First-principles data

When Ga1 K1 O1 S1 (Cmcm) is calculated with r²SCAN+rVV10, the modulus of rigidity (G) is 31 GPa and the Young's modulus is 75 GPa. We ran r2SCAN on Co2 Sc1 Si1 (Cmcm) and found that its modulus of rigidity (G) is 86 GPa and its Young's modulus is 213 GPa. We ran r²SCAN+rVV10 on beta-Sn and found that its modulus of rigidity (G) is 26 GPa and its Young's modulus is 68 GPa. In experiments on it, the shear modulus is 21 GPa (polycrystal, rolled) and the Young's modulus is 55 GPa (298 K). We ran r²SCAN+rVV10 on Al1 Be2 Sb1 Te2 (Cmc21) and found that its modulus of rigidity (G) is 37 GPa and its Young's modulus is 92 GPa.